{"formula": "CoN2Re7", "sg": "P-6m2, hexagonal", "xc": "r²SCAN", "theoretical density [g/cm3]": 18.52, "decomposition energy ΔEd (compound minus competing phases) [meV per atom]": 40, "atomization energy per atom [eV atom⁻¹]": 6.75, "density of states at the Fermi energy [per eV per atom]": 0.36}
{"formula": "I2Pt2Se", "sg": "I-4m2, tetragonal", "xc": "r2SCAN+D4", "net magnetic moment μ [μB per atom]": 0.00}
{"formula": "palladium diarsenide", "sg": "Pa-3, cubic", "xc": "PBE", "heat of formation [eV atom⁻¹]": -0.32}
{"formula": "Li2MnS4Sn", "sg": "Pc, monoclinic", "xc": "r²SCAN", "net magnetic moment μ [μB per atom]": 0.00}
{"formula": "manganese nickel nitride", "sg": "P2_1/m, monoclinic", "xc": "r2SCAN+rVV10", "net magnetic moment μ [μB per atom]": 0.00}
{"formula": "CsZnAlP2", "sg": "I-4m2", "xc": "r²SCAN", "heat of formation [eV atom⁻¹]": -0.66}
{"formula": "NaNbSe2", "sg": "P6_3/mmc, hexagonal", "case": "start: r²SCAN", "xc": "GW (G0W0 from r2SCAN)", "computed Eg [eV]": 0.99}
{"formula": "CeCs2I6", "sg": "Fm-3m, cubic", "xc": "PBE", "theoretical density [g/cm3]": 4.24, "decomposition energy ΔEd (compound minus competing phases) [meV per atom]": -47, "atomization energy per atom [eV atom⁻¹]": 2.92}
{"formula": "rubidium tetrachloropalladate(II)", "sg": "I4/mmm, tetragonal", "xc": "r2SCAN+rVV10", "maximum local moment m_max [μ_B]": 0.12, "μ0M [T]": 0.01, "modulus of the electron spin polarization P(EF) [%]": 11}
{"formula": "VMn", "sg": "Cmmm", "xc": "r²SCAN", "net magnetic moment μ [μB per atom]": 0.00}
{"formula": "O3SbTa", "sg": "F-43m, cubic", "xc": "HSE06", "computed direct band gap [eV]": 1.34}
{"formula": "sodium metaantimonite", "sg": "Pca2_1, orthorhombic", "xc": "PBE", "net magnetic moment μ [μB per atom]": 0.00}
{"formula": "BaMg4SnAs2", "sg": "R-3m", "xc": "vdW-DF-cx", "net magnetic moment μ [μB per atom]": 0.00}
{"formula": "BaEuTe2", "sg": "R-3m, rhombohedral", "xc": "PBE", "net magnetic moment μ [μB per atom]": 1.75}
{"formula": "CuMgSr", "sg": "Pnma, orthorhombic", "xc": "r²SCAN", "theoretical density [g/cm3]": 3.79, "decomposition energy ΔEd (compound minus competing phases) [meV per atom]": 58, "atomization energy per atom [eV atom⁻¹]": 2.51, "density of states at the Fermi energy [per eV per atom]": 0.62}
{"formula": "Fe4Co3Ni", "sg": "R-3m", "xc": "r²SCAN", "net magnetic moment μ [μB per atom]": 2.16}
{"formula": "K2HgF2", "sg": "P4/nmm", "xc": "r²SCAN", "net magnetic moment μ [μB per atom]": 0.00}
{"formula": "vanadium trichloride", "sg": "P-1, triclinic", "xc": "r2SCAN+U+rVV10", "theoretical density [g/cm3]": 2.83, "decomposition energy ΔEd (compound minus competing phases) [meV per atom]": -68, "experiment": "VCl3 (R-3): density = 2.82 g/cm³ (293 K, pyknometry)"}
{"formula": "C49 hafnium digermanide", "xc": "r²SCAN", "net magnetic moment μ [μB per atom]": 0.00}
{"formula": "Cu2LaNi3", "sg": "P6/mmm, hexagonal", "xc": "r²SCAN", "volume per atom [Å³ per atom]": 14.4}
{"formula": "CCl2Li6", "sg": "Immm, orthorhombic", "xc": "r²SCAN", "K0 [GPa]": 29}
{"formula": "U2TaC3", "sg": "P-3m1", "xc": "PBE", "theoretical density [g/cm3]": 14.25, "decomposition energy ΔEd (compound minus competing phases) [meV per atom]": 13, "atomization energy per atom [eV atom⁻¹]": 7.74, "density of states at the Fermi energy [per eV per atom]": 0.99}
{"formula": "CrMnCoSi", "sg": "F-43m", "xc": "r²SCAN", "maximum local moment m_max [μ_B]": 3.22, "μ0M [T]": 0.50, "modulus of the electron spin polarization P(EF) [%]": 100}
{"formula": "AsFeMn", "sg": "P-62m, hexagonal", "xc": "r²SCAN", "heat of formation [eV atom⁻¹]": -0.21}